Computed values

orthorhombic Mg2Zn2S3Te (No. 25) by PBE+D3(BJ) -> average electron effective mass 0.19 m_e
monoclinic HfZr2MoC2N2 (No. 8), periodic 1/1 multilayer by optB88-vdW -> near-Fermi-level density of states (DOS, window half-width ≈ 0.4 eV) 0.462 states/eV per atom
Zn2AsBr, sheet by HSEsol -> E_vac − E_VBM 4.72 eV
tetragonal HfTiPdZn (No. 123), periodic 4/4 multilayer by DFT (PBEsol) -> density 10.16 g/cm³, average nearest-neighbor distance 2.750 Å, a-axis lattice constant 3.257 Å, lattice parameter c 24.55 Å, average distance from Ti to its 14 nearest neighbors 2.894 Å, average distance from Hf to its 14 nearest neighbors 3.008 Å
indium(II) sulfide, 2D form, 2L, θ = 180°, S-over-hollow registry by r2SCAN meta-GGA -> electron affinity χ 4.53 eV
Cu2ScGaO4 (P-6m2), 2 + 2 superlattice by DFT (PBEsol) -> bulk modulus B 154 GPa
NaLiTaNbO6 (R3), 1 + 1 superlattice by DFT (PBEsol) -> average electron effective mass 1.35 m_e
chalcopyrite silver indium ditelluride by DFT (PBE) (remark: doubtful: it includes the strain energy of another functional's geometry) -> heat of formation -0.28 eV per atom [measured: formation enthalpy = -123 kJ/mol]